Calculated properties

Calculations on the (100) surface of Fe4RhPd4 in I4/mmm (7.9 Å film) with HSE06 hybrid DFT (remark: doubtful: it includes the strain energy of another functional's geometry) yield a surface energy γ of 1.90 J/m2. With DFT-LDA, we obtain for In2Ti (100) in Cmmm, #65 (d_slab = 8.5 Å) (remark: doubtful: it includes the strain energy of another functional's geometry) a surface energy γ of 1.24 J/m2. With HSE06 hybrid DFT, we obtain for TiSiO4 (100) in P-421m, #113 (d_slab = 6.6 Å) a surface energy γ of 0.80 J/m2. With r2SCAN meta-GGA, we obtain for the (001) surface of Sn2Se3 in Pnma (14.3 Å film) a surface energy γ of 0.08 J/m2. With SevenNet-0 (machine-learned potential), we obtain for Pb3S2Se (001) in Immm, #71 (d_slab = 12.7 Å) a surface energy γ of 0.25 J/m2. With DFT (PBEsol), we obtain for the (100) surface of Au3AgIn5 in I-4m2 (6.9 Å film) a surface energy γ of 0.72 J/m2. Calculations on Co5Si (110) in P4/mmm, #123 (d_slab = 5.4 Å) with r2SCAN meta-GGA (remark: doubtful: it includes the strain energy of another functional's geometry) yield a surface energy γ of 2.14 J/m2. Calculations on ZnRh5W4 (101) in P4/mmm, #123 (d_slab = 8.2 Å) with r2SCAN meta-GGA yield a surface energy γ of 3.00 J/m2. With HISS, we obtain for Sn4Au4Cu3Ag (010) in C2/m, #12 (d_slab = 6.5 Å) (remark: doubtful: it includes the strain energy of another functional's geometry) a surface energy γ of 0.70 J/m2. With PET-MAD-S 1.6 (machine-learned potential), we obtain for MgSr8Ba2 (110) in C2/m, #12 (d_slab = 6.1 Å) a surface energy γ of 0.42 J/m2. Calculations on Sn2Ni3Sb (110) in Cmcm, #63 (d_slab = 5.9 Å) with PET-OMat-S (machine-learned potential) yield a surface energy γ of 1.09 J/m2. With r2SCAN meta-GGA, we obtain for the (111) surface of Ba6Sr2Pd in Fm-3m (14.4 Å film) a surface energy γ of 0.28 J/m2. With SevenNet-l3i5 (machine-learned potential), we obtain for rock-salt ZrN (001) (d_slab = 9.1 Å) a surface energy γ of 1.17 J/m2. Calculations on In2Y3Sr (110) in Pmc21, #26 (d_slab = 14.0 Å) with DFT (PBEsol) yield a surface energy γ of 1.08 J/m2. Calculations on Mo6Nb5Ti (001) in Immm, #71 (d_slab = 20.3 Å) with DFT (PBEsol) yield a surface energy γ of 2.76 J/m2. With WC, we obtain for Ni5Sc4Sr (110) in P4/mmm, #123 (d_slab = 4.5 Å) (remark: doubtful: it includes the strain energy of another functional's geometry) a surface energy γ of 1.28 J/m2. Calculations on the (110) surface of NpSe in Fm-3m (10.1 Å film) with r2SCAN meta-GGA (remark: doubtful: the cell isn't fully relaxed) yield a surface energy γ of 0.68 J/m2. With HSE06 hybrid DFT, we obtain for the (110) surface of SnGeO4 in I41md (9.2 Å film) a surface energy γ of 1.03 J/m2. With SOGGA, we obtain for SnNi2Zr2 (100) in P42/mnm, #136 (d_slab = 14.0 Å) (remark: doubtful: it includes the strain energy of another functional's geometry) a surface energy γ of 2.17 J/m2. With rMS-RPBEl, we obtain for In2Rh (111) in Fm-3m, #225 (d_slab = 7.2 Å) a surface energy γ of 0.84 J/m2. With mBEEF, we obtain for AgPdSc (100) in I4mm, #107 (d_slab = 8.5 Å) (remark: doubtful: it includes the strain energy of another functional's geometry) a surface energy γ of 1.43 J/m2. With MS2, we obtain for the (001) surface of ScWN3 in P21/m (7.5 Å film) (remark: doubtful: it includes the strain energy of another functional's geometry) a surface energy γ of 1.07 J/m2. With r2SCAN-L, we obtain for the (001) surface of CaAlF6 in Fm-3m (8.1 Å film) (remark: doubtful: it includes the strain energy of another functional's geometry) a surface energy γ of 0.34 J/m2. With DFT (PBEsol), we obtain for SnNi2BaSb (100) in P4/nmm, #129 (d_slab = 9.0 Å) a surface energy γ of 0.86 J/m2.